First-principles data

Calculations on MgNiCu4Zn2 (space group P4/mmm) with r²SCAN yield an abs(CQ) for Ni of 6.26 MHz, a highest zero-field quadrupole resonance frequency of the Ni nuclei of 3.13 MHz, an electric field gradient (EFG) Vzz at copper nuclei of -2.08 ×10²¹ V/m², an EFG asymmetry parameter η at the Cu site of 0.02, an abs(CQ) for Cu of 11.1 MHz and a highest zero-field quadrupole resonance frequency of the Cu nuclei of 5.53 MHz. Calculations on NiRh3Al4 (space group P4/mmm) with r²SCAN yield a mean Ni Bader volume of 17.3 Å³, a mean Rh Bader volume of 21.5 Å³ and a mean Al Bader volume of 5.3 Å³.